Computed values

formula; method; transition-state C–H bond length for the bond being broken [Å]; length of the forming H-O bond in the transition state [Å]; imaginary frequency of the transition state (magnitude, rigid slab) [cm⁻¹]; transition-state net Bader charge of the adsorbate [e]; ZPE correction to the forward barrier [eV]
surface step CH2C(CH)CH2* + O* → CH2C(C)CH2* + OH* on the (10-11) face of ruthenium; rev-vdW-DF2; 1.33; 1.36; 1430; -1.29; -0.13